Calculated properties

We ran hybrid DFT (HSE06) on the Te$_{Sb}$ defect in Sr$_4$SbAsO in I4mm and found that its charge-state transition level (0/1+) referenced to the VBM is 1.73 eV and its charge-state transition level (0/1+) under the CBM is 0.01 eV. We ran DFT (r2SCAN) on a dilute Sb impurity in intermetallic YZnSn$_2$ in P4/nmm (remark: it replaces Sn; with a chemical potential of 0.0 eV for the replaced atom) and found that its dissolution energy from the elemental solute is -0.46 eV. We ran hybrid DFT (HSE06) on the Ti$_{Ta}$ defect in Bi$_4$Ta$_2$O$_{11}$ (bismuth tantalum oxide) in P$\bar{1}$ (Wyckoff position 2i (0.42, 0.7, 0.69)) and found that its charge-state transition level (2−/1−) referenced to the VBM is 3.54 eV and its charge-state transition level (2−/1−) under the CBM is 0.51 eV. We ran r2SCAN with HSE06 band edges on the Cu$_{Mg}$ defect in magnesium oxide and found that its no. of unpaired electrons for defect charge +2 is 1, its no. of unpaired electrons for defect charge +1 is 2, its no. of unpaired electrons for defect charge 0 is 1 and its no. of unpaired electrons for defect charge -1 is 0.00. When the Mg$_{Ga}$-Mg$_{Ga}$ associate in gallium phosphide is calculated with hybrid DFT (HSE06) (remark: shallow levels aren't counted), the highest charge state in which the defect is stable is -1 e and the min. stable charge state is -2 e. When the Va$_{Br}$ defect in C$_8$H$_{12}$Br$_2$O$_4$ in P2$_1$/c is calculated with hybrid DFT (HSE06), the charge-state transition level (0/1+) referenced to the VBM is 2.01 eV, the charge-state transition level (0/1+) under the CBM is 3.67 eV, the charge-state transition level (1−/0) referenced to the VBM is 4.45 eV and the charge-state transition level (1−/0) under the CBM is 1.23 eV. We ran DFT (r2SCAN) on a (110)-oriented surface of Cu$_2$In$_2$O$_5$ (copper indium oxide) in Pna2$_1$ (terminated by O over Cu, InO (out of In$_2$O) and InO$_3$) and found that its position of filled surface states above the valence band edge is 0.33 eV, its empty surface state depth below E$_C$ is 0.30 eV and its mean in-plane tensile surface stress is 0.7 N/m. We ran r2SCAN with HSE06 band edges on Fe$_3$Al$_2$Si$_3$ (iron aluminum silicide) in P$\bar{1}$ and found that its p-type doping limit above the VBM is -0.03 eV and its n-type doping limit (E$_{CBM}$ − E$_F$) is 0.53 eV. When the Al$_{Hf}$-Mg$_{Hf}$ associate in ordered Hf$_{0.5}$Zr$_{0.5}$O$_2$ in Pc (ordered alloy phase) is calculated with DFT (r2SCAN), the binding energy (positive if bound) for Al$_{Hf}$′ + Mg$_{Hf}$′′ ⇌ (Al$_{Hf}$–Mg$_{Hf}$)′′′ is -0.07 eV. We ran r2SCAN with HSE06 band edges on the Va$_{F}$ defect in cesium hexafluorohafnate in P$\bar{3}$m1 and found that its zero-phonon transition energy for hole capture by the q = 0 defect is 7.21 eV, its lattice reorganization energy λ (h⁺ capture, initial q = 0) is 1.49 eV, its average vibrational quantum for hole capture by a center of charge 0 is 37 meV, its lower limit on the Huang–Rhys factor for hole capture by a center of charge 0 is 40.4, its classical hole capture barrier (q = 0) is 5.51 eV and its PL peak position for radiative hole capture by the 0 charge state is 5.73 eV. When the (010) surface of LaPt2Cu3 in Cmmm (ending in half a plane of LaCu over Cu) is calculated with DFT (r2SCAN), the mean in-plane tensile surface stress is 1.2 N/m. We ran r2SCAN+rVV10 on a (100)-oriented surface of Ba$_5$Fe$_4$S$_{11}$ (barium iron sulfide) in Pmn2$_1$ (terminated by S over Ba and BaS) and found that its position of filled surface states above the valence band edge is 0.15 eV and its mean in-plane tensile surface stress is 0.3 N/m. When a (100)-oriented surface of intermetallic Y$_3$Ir in Pnma (terminated by 2 Y over Ir) is calculated with DFT (r2SCAN), the mean in-plane tensile surface stress is 1.2 N/m. When a (10$\bar{1}$2)-oriented surface of LaAlSi$_2$ (lanthanum aluminum silicide) in P$\bar{3}$m1 (terminated by Al over LaSi$_2$) is calculated with DFT (r2SCAN), the change in distance of the outermost Al atoms from the slab midplane on relaxation is -0.38 angstrom. When the (121) surface of C4H14MnN8O6 in P-1 (ending in O over H) is calculated with r2SCAN+rVV10, the mean in-plane tensile surface stress is 0.5 N/m. We ran r2SCAN+rVV10 on SnGe$_2$As$_3$ in C2/m and found that its exfoliation energy is 19.3 meV Å⁻², its exfoliation energy is 70 meV per atom and its monolayer ionization potential is 5.41 eV.